DFT results

Compound; Symmetry; Case; Method; Remark; Result
Ag2SiS2Se; Imm2; -; hybrid DFT (HSE06); doubtful: it includes the strain energy of another functional's geometry; formation energy -0.40 eV atom⁻¹
Lu₃NbO₇; Cmcm, #63; -; DFT (r2SCAN); -; formation energy -3.56 eV atom⁻¹
Cs₄Mg₂Cd₂Sb₃As; Fmm2, #42; external pressure of 1.5 GPa; PBE0-1/3; -; computed smallest direct gap 2.076 eV
TaMoNiAl₉; R3, #146; -; PET-OMat-S (machine-learned potential); -; "elastic tensor component C44 81.80 GPa; ν (Hill average) 0.270; polycrystalline longitudinal elastic wave velocity v_l 6.381 km/s; polycrystalline transverse sound velocity 3.584 km/s; elastic-constant Debye temperature T_D 477.8 K"